Simulation summary

cubic YSe(100)/hexagonal Al5C3N(0001) interface by r2SCAN+rVV10 (remark: this method failed a lab check: work of separation) => work of separation 0.675 J/m^2
tetragonal PbTiO3(100)/hexagonal ZnS(10-10) [4H polytype] interface by r2SCAN+rVV10 => work of separation 0.834 J/m^2, shortest distance across the interface 1.99 angstrom, interface dipole (ID) -1.10 eV
cubic Rb2S(111)/cubic TlCl(110) interface, lattice match 2 by r2SCAN+rVV10 => work of separation 0.384 J/m^2, shortest distance across the interface 2.82 angstrom, interface dipole (ID) -2.05 eV
cubic TiN(100)/rhombohedral NaScO2(10-14) interface by r2SCAN+rVV10 (remark: this method failed a lab check: work of separation) => work of separation 0.565 J/m^2
Fm-3m Ag(111) on P21/c BaO2H2(10-1), fit 2 by r2SCAN+rVV10 (remark: this method failed a lab check: work of separation) => work of separation 0.499 J/m^2
Fd-3m LiGa(110) on P21/c Sr2B2O5(001) by r2SCAN+rVV10 (remark: this method failed a lab check: work of separation) => work of separation 0.843 J/m^2
orthorhombic V3B4(001)/orthorhombic Ag2SO4(001) interface by r2SCAN+rVV10 (remark: this method failed a lab check: work of separation) => work of separation 2.55 J/m^2
cubic ZnSe(110)/cubic SrTiO3(110) interface, lattice match 4 by r2SCAN+rVV10 => work of separation 0.439 J/m^2, shortest distance across the interface 2.00 angstrom, interface dipole (ID) 1.06 eV
hexagonal ZnO(0001)B/cubic BP(111)A interface, lattice match 2 by r2SCAN+rVV10 => work of separation 3.61 J/m^2, shortest distance across the interface 1.50 angstrom, interface dipole (ID) -0.633 eV
trigonal MgI2(0001)/tetragonal BaMoO4(112) interface by r2SCAN+rVV10 => work of separation 0.273 J/m^2, shortest distance across the interface 3.11 angstrom, interface dipole (ID) -0.253 eV
cubic TaN(100)/cubic YAg(100) interface by r2SCAN+rVV10 => work of separation 3.01 J/m^2, shortest distance across the interface 2.33 angstrom, contact potential difference -0.554 eV
orthorhombic Co2Si(100)/tetragonal Ca2ZnN2(001) interface by r2SCAN+rVV10 (remark: this method failed a lab check: work of separation) => work of separation 2.62 J/m^2